Computed values

PBEsol on rescaled r2SCAN geometries run on WC [P-6m2], suspended 1.09 nm diameter [2-1-10]-oriented nanowire, 26-atom W₁₃C₁₃ repeat unit, axial transport at 300 K (remark: not checked against measurements; functionals differ widely on its moments; its moments gain little, and may vanish with more k-points) finished: ballistic conductance = 7.91 G₀, ballistic conductance per cross-sectional area = 0.664 ×10¹⁵ S/m², ratio to the bulk's ballistic conductance per area = 2.19, ratio to the bulk's conductivity (at the same constant relaxation time) = 1.78, share of the ballistic conductance in the majority spin channel = 50 %
RPBE on rescaled r2SCAN geometries run on NiAl [Pm-3m], free-standing 1.71 nm diameter [100] nanowire, 56 atoms per repeat, as Al28Ni28, 300 K, current along the wire (remark: not checked against measurements) finished: ballistic conductance (Fermi level shifted by -0.2 eV) = 23.4 G₀, ballistic conductance (Fermi level shifted by -0.1 eV) = 23.7 G₀, ballistic conductance (Fermi level shifted by +0.1 eV) = 23.0 G₀, ballistic conductance (Fermi level shifted by +0.2 eV) = 23.6 G₀